Computed values

Ga$_4$NiRh$_3$Ca$_2$ (space group P$\bar{4}$m2); r²SCAN+SOC; near-Fermi-level density of states (DOS, window half-width ≈ 0.4 eV): 0.378 states/eV per atom
Mo$_2$V (space group I4/mmm), C$_{i}^{0}$, periodic cell with 27 atoms; BEEF-vdW; near-Fermi-level density of states (DOS, window half-width ≈ 0.4 eV): 0.596 states/eV per atom
Bi$_2$Zr$_6$SbO$_6$ (space group Fmmm); N12; near-Fermi-level density of states (DOS, window half-width ≈ 0.4 eV): 0.335 states/eV per atom
Mo5RuAl2 (space group P-4m2), neutral Al-on-Ru antisite, 32-atom cell; r²SCAN+rVV10; near-Fermi-level density of states (DOS, window half-width ≈ 0.4 eV): 0.513 states/eV per atom
CaCoGa4 (space group P21/m), Al substituting for Co, 1 in 4; GAM; near-Fermi-level density of states (DOS, window half-width ≈ 0.4 eV): 0.416 states/eV per atom
ScTi2Ir9 (space group P4/mmm); PBEsol; near-Fermi-level density of states (DOS, window half-width ≈ 0.4 eV): 0.828 states/eV per atom; shear modulus (VRH average): 164.1 GPa; Hill-averaged Young's modulus: 417.6 GPa; elastic tensor component C$_{11}$: 441.5 GPa; elastic tensor component C$_{12}$: 238.8 GPa; elastic tensor component C$_{13}$: 237.9 GPa
Ru$_2$VNb (space group P4/mmm); PBEsol; near-Fermi-level density of states (DOS, window half-width ≈ 0.4 eV): 0.901 states/eV per atom
V$_3$C (space group Pmmn), v$_{V}^{0}$ (15-fold site), periodic cell with 32 atoms; r2SCAN; near-Fermi-level density of states (DOS, window half-width ≈ 0.4 eV): 0.655 states/eV per atom
Ca2Ir4Ga3Al (space group P-4m2), neutral Ca vacancy, 30-atom cell; optB88-vdW; near-Fermi-level density of states (DOS, window half-width ≈ 0.4 eV): 0.426 states/eV per atom
C54 titanium disilicide (space group Fddd); r²SCAN-L; near-Fermi-level density of states (DOS, window half-width ≈ 0.4 eV): 0.370 states/eV per atom
AgRb$_2$Br$_3$Cl (space group Amm2), Se$_{Cl}$, 25% Se-doped; LDA; near-Fermi-level density of states (DOS, window half-width ≈ 0.4 eV): 0.341 states/eV per atom
ZrHfO (space group P3m1), V$_{O}^{0}$, periodic cell with 27 atoms; v2-sregTM; near-Fermi-level density of states (DOS, window half-width ≈ 0.4 eV): 0.376 states/eV per atom
InPdTiMg (space group P4mm), Co$_{Pd}$, 25% Co-doped; PBEsol; near-Fermi-level density of states (DOS, window half-width ≈ 0.4 eV): 0.685 states/eV per atom
NiNb$_4$P (space group P4/mcc); r2SCAN; near-Fermi-level density of states (DOS, window half-width ≈ 0.4 eV): 0.789 states/eV per atom
Mn2VCo6Ge3 (space group Immm); r2SCAN; near-Fermi-level density of states (DOS, window half-width ≈ 0.4 eV): 0.304 states/eV per atom; electron spin polarization in an energy window around E$_F$: 91.74 %; shear modulus (VRH average): 103.0 GPa; Hill-averaged Young's modulus: 264.7 GPa; maximum site-projected spin moment: 3.449 Bohr magnetons; mixing enthalpy with respect to Fm$\bar{3}$m MnCo$_2$Ge and Fm$\bar{3}$m VCo$_2$Ge: -19.02 meV per atom
Hf2TiInC (space group P4/mmm), neutral C vacancy, 30-atom cell; r2SCAN; near-Fermi-level density of states (DOS, window half-width ≈ 0.4 eV): 0.695 states/eV per atom
GaPdLa (space group P$\bar{6}$m2), H$_{i}^{0}$, periodic cell with 36 atoms; r²SCAN+SOC; near-Fermi-level density of states (DOS, window half-width ≈ 0.4 eV): 0.691 states/eV per atom
BiAg$_3$O$_4$ (space group P$\bar{4}$3n); r²SCAN+D4; near-Fermi-level density of states (DOS, window half-width ≈ 0.4 eV): 0.443 states/eV per atom
SnLa$_4$SbSe$_2$ (space group P2/m), Sb$_{Se}^{0}$ (site 1 of 2), periodic cell with 32 atoms; HSE06; near-Fermi-level density of states (DOS, window half-width ≈ 0.4 eV): 0.230 states/eV per atom
TaHfSe$_2$Te$_2$ (space group C2/m); HSE06+D3(BJ); near-Fermi-level density of states (DOS, window half-width ≈ 0.4 eV): 0.366 states/eV per atom
Pt$_2$TaS$_2$Se$_4$ (space group Cm), V$_{S}^{0}$ (next to 2 Pt and 1 Ta), periodic cell with 27 atoms; rVV10; near-Fermi-level density of states (DOS, window half-width ≈ 0.4 eV): 0.432 states/eV per atom
Zr$_4$N$_3$ (space group P$\bar{1}$); PBEsol; near-Fermi-level density of states (DOS, window half-width ≈ 0.4 eV): 0.369 states/eV per atom
ordered Sn$_{0.125}$Ge$_{0.5625}$Si$_{0.3125}$ (space group Cm), Ga$_{Ge}$ (site 2 of 9), 1/27 substitution; PBEsol; near-Fermi-level density of states (DOS, window half-width ≈ 0.4 eV): 0.093 states/eV per atom
ZnRh$_5$Sc$_2$B$_2$ (space group P4/mbm); r²SCAN+SOC; near-Fermi-level density of states (DOS, window half-width ≈ 0.4 eV): 0.353 states/eV per atom